{"compound": "monoclinic Ba2B2O5 (barium pyroborate)", "space_group": "#14", "system": "oxygen self-interstitial", "method": "DFT-r2SCAN", "binding energy Eb of one inserted O atom [eV]": -0.79, "ΔV_rel(O_i) [Å^3]": 8.0, "change in total cell magnetisation on addition of one oxygen atom [Bohr magnetons]": 0.00}
{"compound": "tetragonal Sr2Pt4Si2As", "space_group": "#119", "system": "oxygen interstitial", "method": "DFT-r2SCAN", "remark": "with the framework broken", "binding energy Eb of one inserted O atom [eV]": 2.49}
{"compound": "tetragonal TaTe4 (tantalum tetratelluride)", "space_group": "#130", "system": "oxygen interstitial", "method": "r²SCAN+rVV10", "binding energy Eb of one inserted O atom [eV]": 1.24, "ΔV_rel(O_i) [Å^3]": 8.6, "change in total cell magnetisation on addition of one oxygen atom [Bohr magnetons]": 0.00}
{"compound": "beta-gadolinium molybdate", "space_group": "#113", "system": "oxygen self-interstitial", "method": "DFT-r2SCAN", "binding energy Eb of one inserted O atom [eV]": -1.12, "ΔV_rel(O_i) [Å^3]": -1.6, "change in total cell magnetisation on addition of one oxygen atom [Bohr magnetons]": 0.00}
{"compound": "Y2PtGe", "space_group": "P21/m", "system": "interstitial O", "method": "DFT-PBEsol", "binding energy Eb of one inserted O atom [eV]": 3.83, "ΔV_rel(O_i) [Å^3]": 3.2, "change in total cell magnetisation on addition of one oxygen atom [Bohr magnetons]": 0.00}
{"compound": "hexagonal Zr4SiC3", "space_group": "#194", "system": "oxygen interstitial", "method": "DFT-r2SCAN", "remark": "with the framework broken", "binding energy Eb of one inserted O atom [eV]": 3.61}
{"compound": "orthorhombic MgHg2Se2S", "space_group": "#36", "system": "oxygen interstitial", "method": "r²SCAN+rVV10", "binding energy Eb of one inserted O atom [eV]": 0.95, "ΔV_rel(O_i) [Å^3]": 6.9, "change in total cell magnetisation on addition of one oxygen atom [Bohr magnetons]": 0.00}
{"compound": "tetragonal Zr5RuSb2", "space_group": "#140", "system": "oxygen interstitial", "method": "DFT-r2SCAN", "binding energy Eb of one inserted O atom [eV]": 5.41, "ΔV_rel(O_i) [Å^3]": 8.3, "change in total cell magnetisation on addition of one oxygen atom [Bohr magnetons]": 0.00}
{"compound": "hexagonal Hf2GeN", "space_group": "#194", "system": "oxygen interstitial", "method": "DFT-r2SCAN", "binding energy Eb of one inserted O atom [eV]": 2.65, "ΔV_rel(O_i) [Å^3]": 6.5, "change in total cell magnetisation on addition of one oxygen atom [Bohr magnetons]": 0.00}
{"compound": "tetragonal Bi2NiO6", "space_group": "#136", "system": "oxygen self-interstitial", "method": "r²SCAN+U", "remark": "may include the filling of a band", "binding energy Eb of one inserted O atom [eV]": -1.78}
{"compound": "orthorhombic Sc2Zn3Ga3", "space_group": "#47", "system": "oxygen interstitial", "method": "DFT-r2SCAN", "binding energy Eb of one inserted O atom [eV]": 2.90, "ΔV_rel(O_i) [Å^3]": 8.7, "change in total cell magnetisation on addition of one oxygen atom [Bohr magnetons]": 0.00}
{"compound": "L12 Ni3Ge", "space_group": "Pm-3m", "system": "interstitial O", "method": "DFT-r2SCAN", "binding energy Eb of one inserted O atom [eV]": -1.00, "ΔV_rel(O_i) [Å^3]": 13.3, "change in total cell magnetisation on addition of one oxygen atom [Bohr magnetons]": 2.32}
{"compound": "hexagonal Zr10Si3Sb3", "space_group": "#189", "system": "oxygen interstitial", "method": "DFT-r2SCAN", "remark": "in a cell of 16 atoms", "binding energy Eb of one inserted O atom [eV]": 5.64, "ΔV_rel(O_i) [Å^3]": -5.6}
{"compound": "Ba2B10O17", "space_group": "P-1", "system": "interstitial O", "method": "DFT-r2SCAN", "binding energy Eb of one inserted O atom [eV]": -1.22, "ΔV_rel(O_i) [Å^3]": 0.2, "change in total cell magnetisation on addition of one oxygen atom [Bohr magnetons]": 0.00}
{"compound": "Pr3Th5As8", "space_group": "R-3m", "system": "interstitial O", "method": "r²SCAN+rVV10", "remark": "sensitive to the k-mesh", "binding energy Eb of one inserted O atom [eV]": 4.16}
{"compound": "Ta4AlC3", "space_group": "P63/mmc", "system": "interstitial O", "method": "DFT-r2SCAN", "binding energy Eb of one inserted O atom [eV]": 3.83, "ΔV_rel(O_i) [Å^3]": 2.3, "change in total cell magnetisation on addition of one oxygen atom [Bohr magnetons]": 0.00}